First-principles data

r2SCAN+rVV10 run on GeSe2 with an amorphous structure, reaction Se-Se + HBr → Se-Br + H-Se of one molecule with one Se-Se bond, at one 2.34 Å bond picked for a low transition state and for a low product, with the attacked Se bonded to 1 Se and 1 Ge, and the leaving Se to 1 Se and 1 Ge at an angle of 101° to the bond (remark: not checked against measurements; a learned potential made the glass; counted from a lower form of the glass) finished: energy of the unreacted molecule adjacent to the bond vs. the isolated molecule and guest-free glass = -0.46 eV
r2SCAN run on 4H-SiC (P63mc) with Tl on 1.56% of the Si sites (7.6×10²⁰ cm⁻³), periodic array of neutral dopants, site beside 4 C (hexagonal), at the undoped r2SCAN lattice, a competing form, moved to the site beside 4 C (quasi-cubic), site symmetry 3m (remark: not checked against measurements) finished: energy above the ground-state defect configuration with 3m site symmetry = 0.11 eV, mean radius R1 of the first coordination shell of Tl = 2.168 Å, smallest interatomic separation between Tl and its nearest neighbors (NN) = 2.143 Å, maximum nearest-neighbour distance of Tl = 2.177 Å, deviation of the thallium position from the ideal site = 0.05 Å, net magnetisation per impurity atom = 0.84 μ_B
RPBE//r2SCAN+rVV10 run on bare GaAs(110), etch step NF3(g) → F (on 1 Ga) + NF2 (on 1 As) (NF3 breaking its N-F bond), 1.35 nm² cell (remark: not checked against measurements) finished: energy of adsorption before reaction (negative = favourable) = 0.20 eV, reaction energy from separated reactants to product = -1.44 eV
RPBE//r2SCAN+rVV10 run on clean Si(001)-2×1 whose outermost atomic layer is P, neutral Te atom on Si's site, 2.36 nm² supercell (remark: r2SCAN+rVV10 missed its lab check; includes a rearrangement of the surface) finished: ΔE(9→4) between dimer rows, negative when favorable = -0.33 eV
r2SCAN+rVV10 run on Y:HfO2 in the antipolar Pbca phase with 12.5% cation-site substitution and compensating vacancies on 3.12% of the O sublattice, dopants filling adjacent polar-phase (010) cation planes in turn, relaxed lattice, Hf28Y4O62 simulation cell finished: Bader charge of Y (average) = 2.24 e, Bader charge of Hf (average) = 2.72 e, Bader charge of O (average) = -1.37 e
r2SCAN run on rhombohedral BaO3Ti, Mo substitutional on Ti (Mo_Ti) (remark: the spin is unsure) finished: m_loc(Mo), q = -1, PAW-sphere projection = 2.03 μ_B
LAK on r2SCAN geometries run on ZnO (P63mc) with Ge on 2.78% of the Zn sites (1.2×10²¹ cm⁻³), periodic array of neutral dopants, at the undoped r2SCAN lattice, site symmetry 3m, no spin-orbit coupling (remark: not checked against measurements; another form is close in energy, and other methods may prefer it) finished: number of free electrons per dopant atom = 2
rev-vdW-DF2 run on the reaction AlH2(CH3)* → AlH2* + CH3* on Al-terminated Ni2Al3(10-11) finished: r(Al···C) of the scissile bond in the transition structure = 2.35 Å, magnitude of the imaginary vibrational wavenumber at the saddle point, slab kept rigid = 62 cm^-1, net charge on the adsorbate at the saddle point (Bader partitioning) = -0.99 e, ZPE(TS) − ZPE(reactant state) = -0.02 eV
DD-r2SCAN run on GaN (gallium nitride), Ta in an interstitial position (Ta_i), spin state with total moment 1 μB for defect charge +4 and 0 μB for defect charge +3, metastable form of the defect at charge +3 (remark: the same atoms are lower as another defect; an unsure charge correction; such values missed their lab check) finished: Franck–Condon relaxation energy in charge state +4 after a vertical transition from charge state +3 = 1.62 eV, S (q = +4, from the q = +3 geometry) = 71, energy of the effective phonon mode at charge +4, 1D configuration coordinate for the +4/+3 transition = 21 meV, Franck–Condon relaxation energy in charge state +3 after a vertical transition from charge state +4 = 1.00 eV, S (q = +3, from the q = +4 geometry) = 55, energy of the effective phonon mode at charge +3, 1D configuration coordinate for the +4/+3 transition = 16 meV
HSE06 run on tetragonal (P42/nmc) ZrO2 with Y on 12.5% of the cation sites, Si on 6.25% of the cation sites and compensating vacancies on 3.12% of the O sites, stress-free, one quasi-random Zr26Y4Si2O62 cell (remark: not checked against measurements; the tetragonal cell is distorted, and is tetragonal only on average) finished: calculated band gap Eg (counting any defect levels) = 5.62 eV
r2SCAN run on amorphous In-Zn oxide (In:Zn = 1:3), O atom (bonded to 1 In and 3 Zn; 2.95 Å from the defect) at an O vacancy (charge +2; the missing O was bonded to 2 In and 1 Zn; nearest metals In at 2.4 Å, In at 2.4 Å, Zn at 2.7 Å, Zn at 3.0 Å and Zn at 3.4 Å) (remark: not checked against measurements; a learned potential made the glass; without the cell's charged background, about 0.2 eV higher per unit of positive charge; with the core hole its sign may differ) finished: O 1s binding energy shift without final-state effects, relative to the O average in the defect-free film = 0.48 eV, initial-state ΔBE(O 1s) vs. the same atom without the defect = 0.25 eV
PBEsol on rescaled r2SCAN geometries run on Ru (P63/mmc), F-O pair (F off-centre on a vacant Ru site and interstitial O), 96-site supercell (remark: not checked against measurements; may include binding to the vacancy beside F; the interaction reaches far, so further shells and periodic images may matter) finished: binding energy of the lowest-energy configuration found (positive = attractive) = 2.260 eV
PBEsol run on polar orthorhombic Hf0.75Zr0.25O2 (space group 29) with cation-site Mg at 6.25% and compensating O vacancies on 3.12% of the O sublattice, all stresses relaxed to zero, one SQS model Hf23Zr7Mg2O62, homogeneous (not domain-wall) switching with polar and spacer layers swapped (remark: the same calculation in r2SCAN+rVV10 missed its lab check; real films switch at far lower fields) finished: intrinsic Ec from the steepest slope of the path (forward) = 11.5 MV/cm, intrinsic Ec from the steepest slope of the path (backward) = 6.2 MV/cm
r2SCAN run on diffusion of the pair of substitutional C and a vacancy on N sites along the (11-21) twin boundary in WC-type TaN (remark: not checked against measurements) finished: migration barrier along [1-100] = 3.78 eV, migration barrier along [11-2-6] = 4.54 eV, migration barrier along the easiest direction, referenced to bulk = -0.78 eV, migration barrier in the easiest direction minus the bulk's, plus the segregation energy = -2.24 eV
RPBE on r2SCAN+rVV10 geometries run on RuAl/Hf0.5Zr0.5O2/RuAl capacitor (polar Pca2_1 (001) film, (110) electrodes, short-circuited), 8 cation planes thick, ordered alloy, CsCl-type RuAl strained to fit the film, abrupt single-domain model, polarization counted from cubic fluorite, with 1/2 O removed and 1/2 F added for each outermost cation at its top interface, polarized away from the top interface (remark: not checked against measurements) finished: through-thickness electric field in the film (positive along P, negative against it) = 1.0 MV/cm
r2SCAN+rVV10 run on a single W adatom on Mo(110) with Cr in a quarter of its top layer (remark: not checked against measurements; the added element's arrangement is assumed) finished: adatom migration barrier for hopping in the most favorable direction = 0.984 eV, adatom–substrate atom exchange barrier = 2.100 eV